{"formula": "4H-SiC", "sg": "P63mc", "case": "C on Si's site next to a vacancy of Si, on the hexagonal site of Si and the hexagonal site of Si, net spin 1 μB at charge +1 and 0 μB at charge 0", "xc": "HISS", "remark": "the same atoms are lower as another defect; may be a broken-symmetry spin state; the spin is unsure; the carrier changes its orbital on the way; such barriers missed their lab check, and real ones can be far lower", "classical capture barrier from the configuration-coordinate curves (hole capture at charge 0) [eV]": 0.00}
{"formula": "anatase TiO2", "sg": "I41/amd", "case": "Cr on Ti's site, net spin 2 μB at charge +2 and 1 μB at charge +1", "xc": "DD-r2SCAN", "remark": "the same atoms are lower as another defect; the spin is unsure; the host also self-traps holes; from an extrapolated curve; such barriers missed their lab check, and real ones can be far lower", "classical capture barrier from the configuration-coordinate curves (hole capture at charge +1) [eV]": 0.02, "Marcus capture barrier (hole capture at charge +1) [eV]": 0.02}
{"formula": "ordered Hf0.5Zr0.5O2", "sg": "Pc, No. 7", "case": "N-for-O substitution, on the O site with 2 Hf + 1 Zr neighbours at a mean 2.11 Å, net spin 1 μB at charge +2 and 0 μB at charge +1, in a metastable form at charge +2", "xc": "DD-r2SCAN", "remark": "such barriers missed their lab check, and real ones can be far lower", "classical capture barrier from the configuration-coordinate curves (electron capture at charge +2) [eV]": 1.92, "Marcus capture barrier (electron capture at charge +2) [eV]": 1.49}
{"formula": "sapphire (Al2O3)", "case": "Re-for-Al substitution, net spin 2 μB at charge +2 and 3 μB at charge +1", "xc": "DD-r2SCAN", "remark": "such barriers missed their lab check, and real ones can be far lower", "classical capture barrier from the configuration-coordinate curves (hole capture at charge +1) [eV]": 0.61, "Marcus capture barrier (hole capture at charge +1) [eV]": 0.44}
{"formula": "β-Ga2O3", "case": "Ca-vacancy pair (Ca_Ga–Vac_Ga), on the Ga site with 4 O neighbours at a mean 1.84 Å and the Ga site with 6 O neighbours at a mean 2.00 Å, net spin 1 μB at charge -1 and 0 μB at charge -2", "xc": "DD-r2SCAN", "remark": "one charge is never the lowest (negative U); the carrier changes its orbital on the way; such barriers missed their lab check, and real ones can be far lower", "classical capture barrier from the configuration-coordinate curves (electron capture at charge -1) [eV]": 0.05, "Marcus capture barrier (electron capture at charge -1) [eV]": 0.04}
{"formula": "wurtzite GaN", "case": "Cd-Zn pair (Cd_Ga–Zn_Ga), net spin 2 μB at charge 0 and 1 μB at charge -1", "xc": "DFT (r2SCAN)", "remark": "depends on the cell's size; from an extrapolated curve; such barriers missed their lab check, and real ones can be far lower", "classical capture barrier from the configuration-coordinate curves (hole capture at charge -1) [eV]": 0.00}
{"formula": "diamond cubic Si", "sg": "Fd-3m, No. 227", "case": "S-Se pair (S_Si–Se_Si), net spin 1 μB at charge +1 and 0 μB at charge 0", "xc": "hybrid DFT (HSE06)", "remark": "depends on the cell's size; from an extrapolated curve; such barriers missed their lab check, and real ones can be far lower", "classical capture barrier from the configuration-coordinate curves (electron capture at charge +1) [eV]": 0.31}
{"formula": "quartz (O2Si)", "sg": "P3_221, No. 154", "case": "B-Ge pair (B_Si–Ge_Si), net spin 2 μB at charge +1 and 1 μB at charge 0, in a metastable form at charge 0", "xc": "DFT (r2SCAN)", "remark": "one charge would lose its carrier to a band; from an extrapolated curve; such barriers missed their lab check, and real ones can be far lower", "classical capture barrier from the configuration-coordinate curves (hole capture at charge 0) [eV]": 0.24, "Marcus capture barrier (hole capture at charge 0) [eV]": 0.25}